Calculated properties

Within PW91, Re3Co5 in No. 25 (+2.4% (010) biaxial strain) is found to have a DOS within ~0.2 eV of EF of 1.017 states/eV per atom, a spin polarization around the Fermi energy of -21.91 % and a largest atomic spin magnetic moment of 1.388 μ_B.
C15 YIr2 in No. 227 was studied in PBE, where its DOS within ~0.2 eV of EF equals 0.614 states/eV per atom.
Pb2RuSnO6 in I4/m was studied in PW91, where its DOS within ~0.2 eV of EF equals 0.450 states/eV per atom, its spin polarization around the Fermi energy equals -93.09 % and its largest atomic spin magnetic moment equals 1.317 μ_B.
Within LDA, TiIrCoNi in No. 47 is found to have a DOS within ~0.2 eV of EF of 0.929 states/eV per atom, an average electron speed at the Fermi level of 2.925 10⁵ m/s, a spin polarization around the Fermi energy of 4.07 % and a largest atomic spin magnetic moment of 0.224 μ_B.
Within r²SCAN, TiSnSe in No. 156 (using the TiSnS cell parameters) is found to have a DOS within ~0.2 eV of EF of 0.477 states/eV per atom and an average electron speed at the Fermi level of 4.725 10⁵ m/s.
CaS3 in Pmm2 (at 0.5 GPa) was studied in PBE (remark: doubtful), where its DOS within ~0.2 eV of EF equals 0.166 states/eV per atom.
Within PBEsol, Ba2BiNbO6 in P4/mmm (at 6 GPa) (remark: doubtful) is found to have a DOS within ~0.2 eV of EF of 0.137 states/eV per atom.
Within LDA, ordered Hf0.5Zr0.5C in No. 166 (-2% (0001) biaxial strain) is found to have a DOS within ~0.2 eV of EF of 0.149 states/eV per atom, a strain energy per atom of 17.68 meV per atom and a mean biaxial stress (tension positive) of -11.55 GPa.
Within PBE, WPt3 in I4/mmm (-2.25% biaxial strain in the (001) plane) is found to have a DOS within ~0.2 eV of EF of 0.605 states/eV per atom, an average electron speed at the Fermi level of 4.992 10⁵ m/s, a strain energy per atom of 18.85 meV per atom and a mean biaxial stress (tension positive) of -9.384 GPa.
Within LDA, ordered FeS0.75Te0.25 in No. 99 (+3% (001) biaxial strain) (remark: doubtful) is found to have a DOS within ~0.2 eV of EF of 0.625 states/eV per atom.
ordered Sn0.5Ge0.5 in No. 53 (+1% biaxial strain in (001), no Poisson relaxation) was studied in PBEsol, where its DOS within ~0.2 eV of EF equals 0.109 states/eV per atom, its strain energy per atom equals 1.746 meV per atom and its mean biaxial stress (tension positive) equals 1.100 GPa.
PtPdSi2 in No. 31 was studied in PW91, where its DOS within ~0.2 eV of EF equals 0.233 states/eV per atom.